Pt2PdCu3 (P4/mmm), (110) surface, 3.9 Å film by DFT (PBEsol) → surface formation energy 2.1 J/m2
PuTe (Fm-3m), (110) surface, 4.3 Å film by mBEEF (remark: doubtful: it includes the strain energy of another functional's geometry) → surface formation energy 0.7 J/m2
cubic Zr2Hf6N(111) slab (Fm-3m), 5.1 Å slab by DFT (PBEsol) → surface formation energy 1.8 J/m2
rhombohedral Al4InN2P3(11-20) slab (R3m), 5.5 Å slab by SevenNet-l3i5 (machine-learned potential) → surface formation energy 0.7 J/m2
rhombohedral AlSr(11-20) slab (R-3m), 4.5 Å slab by r2SCAN meta-GGA → surface formation energy 0.7 J/m2
YSc4AlN6 (C2/m), (100) surface, 9.5 Å film by r²SCAN+D3(BJ) (remark: doubtful: the cell's symmetry or starting geometry may have kept it from a lower structure) → surface formation energy 3.1 J/m2
monoclinic Ni5Ge(100) slab (C2/m), 14.7 Å slab by r²SCAN+rVV10 (remark: doubtful: it includes the strain energy of another functional's geometry) → surface formation energy 2.7 J/m2
KLi2F3 (I4/mmm), (100) surface, 5.6 Å film by vdW-DF2 (remark: doubtful: it includes the strain energy of another functional's geometry) → surface formation energy 0.5 J/m2
orthorhombic Pd4Pt3Hf(010) slab (Immm), 6.0 Å slab by DFT (PBEsol) → surface formation energy 2.2 J/m2
monoclinic Sn4AuPd2(110) slab (C2/m), 11.2 Å slab by r2SCAN meta-GGA → surface formation energy 0.7 J/m2
tetragonal InRh2Pu2(100) slab (P4/mbm), 11.1 Å slab by HSE06 hybrid DFT (remark: doubtful: it includes the strain energy of another functional's geometry) → surface formation energy 1.1 J/m2
TiNb (I4/mmm), (110) surface, 11.4 Å film by DFT (PBEsol) → surface formation energy 2.1 J/m2
tetragonal Pd7Nb(100) slab (I4/mmm), 9.8 Å slab by r²SCAN+SOC (remark: doubtful: it includes the strain energy of another functional's geometry) → surface formation energy 1.9 J/m2
tetragonal Ba4SbBiO(100) slab (I4mm), 5.2 Å slab by DFT (PBEsol) → surface formation energy 0.4 J/m2
Ti2MoC3 (Pnma), (001) surface, 9.1 Å film by r2SCAN meta-GGA → surface formation energy 3.3 J/m2
orthorhombic AgW7(010) slab (Cmmm), 8.9 Å slab by DFT (PBEsol) → surface formation energy 3.1 J/m2
Ag2Cr2TiSe6 (P-31m), (10-10) surface, 10.8 Å film by r2SCAN meta-GGA (remark: doubtful: it includes the strain energy of another functional's geometry) → surface formation energy 0.6 J/m2
triclinic MoW3V3(010) slab (P-1), 12.6 Å slab by r²SCAN+SOC (remark: doubtful: it includes the strain energy of another functional's geometry) → surface formation energy 3.6 J/m2
monoclinic Ga2InAs3(100) slab (C2), 6.1 Å slab by SevenNet-l3i5 (machine-learned potential) → surface formation energy 0.5 J/m2
orthorhombic Pb5Ba3(110) slab (Cmcm), 14.0 Å slab by r²SCAN+SOC (remark: doubtful: it includes the strain energy of another functional's geometry) → surface formation energy 0.4 J/m2
Ca5Ag (P4/mmm), (110) surface, 5.3 Å film by r²SCAN+SOC (remark: doubtful: it includes the strain energy of another functional's geometry) → surface formation energy 0.5 J/m2
Al2PSb (R3m), (11-20) surface, 6.2 Å film by MACE-MPA-0+D3(BJ) (machine-learned potential) → surface formation energy 0.8 J/m2
monoclinic Bi3AsS3(010) slab (P2_1/m), 4.1 Å slab by DFT (PBEsol) → surface formation energy 0.3 J/m2
Li3NdBi2 (P-3m1), (10-10) surface, 4.0 Å film by DFT (PBEsol) → surface formation energy 0.9 J/m2